Computed values

crystal; space group; functional; remark; energy of mixing from Pd3Se4 and Co3Se4 in the C2/m structure [meV/atom]
CoPd2Se4; No. 12; rev-vdW-DF2; doubtful: it includes the strain energy of another functional's geometry; 8.869